Mo diffusion along the Σ7 (21-30)[0001] symmetric tilt grain boundary in hcp Ru was studied in RPBE (remark: the same calculation in r2SCAN missed its lab check; may depend on the cell's width), where its barrier to molybdenum migration by an interstitial or interstitialcy mechanism along [0001] equals 1.17 eV and its barrier to molybdenum migration by an interstitial or interstitialcy mechanism along [4-510] equals 3.47 eV. Within RPBE, Mo diffusion along the coincidence interface of Ir(111) with O-terminated α-quartz SiO2(0001) (matched at 13:4 surface cells, rotated by 13.9°, SiO2 strained by -0.4% and -0.4%) (remark: the same calculation in r2SCAN missed its lab check; an idealized interface; metastable, as the host can rebuild around the defect) is found to have a barrier to molybdenum migration by an interstitial or interstitialcy mechanism along [-101] of 1.83 eV and a barrier to molybdenum migration by an interstitial or interstitialcy mechanism along [1-21] of 1.83 eV.